Calculated properties

* near-interface O vacancy with Cl incorporated in an amorphous Al2O3/bixbyite In2O3(001) stack, located in bixbyite-type In2O3 at a distance of 0.0 Å from interface 1: hybrid DFT (HSE06) (remark: one site in one model; shallow levels aren't counted; includes a wider rearrangement of the stack) energetically favored defect charge across the full bandgap of bixbyite In2O3 1 e